formula  space group  system  method  remark  result  experimental value
CdSbAsO<sub>5</sub>  P-1, triclinic  -  MACE-MPA-0 (machine-learned potential)  -  cell volume per atom 15 Å^3/atom  -
Ti<sub>4</sub>GaC<sub>2</sub>S  P-6m2, hexagonal  (11-20)-oriented surface, 6.2 Å film  HSE  -  work function 3.4 eV  -
La2Ru2Zn  Immm  -  r²SCAN  -  calculated band-gap energy 0.0 eV  -
In2O3  R-3  (11-20) surface, 5.5 Å film  HSE  -  ionization potential (IP) 7.5 eV  In2O3 (Ia-3): ionisation energy = 8.15 eV
TiNb<sub>4</sub>C<sub>4</sub>  I4/m, tetragonal  -  WC  -  density of states within about 0.4 eV of the Fermi energy 0.435 states/eV per atom  -
Sc<sub>2</sub>FeAl<sub>4</sub>Ge<sub>2</sub>  I4/mmm, tetragonal  -  PET-OMat-S (machine-learned potential)  -  formation energy per atom -0.5 eV atom⁻¹  -
Ba<sub>2</sub>ScO<sub>4</sub>  I4/mmm, tetragonal  (001)-oriented surface, 13.2 Å film  GGA-PBEsol  -  calculated band-gap energy 0.0 eV  -
Sr2PbO4-type Cd<sub>2</sub>SnO<sub>4</sub>  -  Ru at the Sn position (Ru<sub>Sn</sub>), 1 in 4  HSE  -  calculated HOMO-LUMO energy gap ΔE<sub>HL</sub> 1.371 eV; net spin magnetization integrated over the cell 2 Bohr magnetons  -
K2SrCd2O4  C2/m  (010) surface, 7.4 Å film  HISS  -  calculated E<sub>g</sub>^dir 3.444 eV  -
Ni<sub>3</sub>Pd<sub>3</sub>InSn  Pm, monoclinic  -  r²SCAN  -  formation energy per atom -0.2 eV atom⁻¹  -
Cs<sub>2</sub>TiP<sub>2</sub>  Ibam, orthorhombic  neutral interstitial H (H<sub>i</sub>), 30-atom cell  GGA-PBEsol  -  calculated HOMO-LUMO energy gap ΔE<sub>HL</sub> 0.133 eV  -
Hf<sub>2</sub>GeAs<sub>3</sub>  P-4m2, tetragonal  neutral As vacancy (V<sub>As</sub>) (5-fold site), 24-atom cell  r²SCAN  -  density of states within about 0.4 eV of the Fermi energy 0.269 states/eV per atom  -
Ag<sub>8</sub>Ge  I4/mmm, tetragonal  (100)-oriented surface, 8.6 Å film  r²SCAN  -  mean nearest-neighbour distance 2.800 Å; film thickness measured between the outermost atomic centers 7.076 Å; minimum nearest-neighbour distance 2.730 Å  -
GaB<sub>4</sub>As<sub>5</sub>  Cm, monoclinic  Zn at the Ga position (Zn<sub>Ga</sub>), 1 in 5  TASK  doubtful: the moment doesn't fit the electron count, so bands are partly filled on this k-mesh  net spin magnetization integrated over the cell 0.667 Bohr magnetons; maximum site-projected spin moment 0.099 Bohr magnetons  -
Cd<sub>2</sub>Hg<sub>2</sub>ZnSe<sub>5</sub>  I-4m2, tetragonal  (100)-oriented surface, 6.4 Å film  HSE  -  calculated band-gap energy 1.6 eV  -
Bi<sub>3</sub>Te<sub>2</sub>S  P-3m1, trigonal  Nb at the Bi position (Nb<sub>Bi</sub>) (next to 3 S), 1 in 18  r²SCAN  -  net spin magnetization integrated over the cell 2.054 Bohr magnetons; maximum site-projected spin moment 0.946 Bohr magnetons  -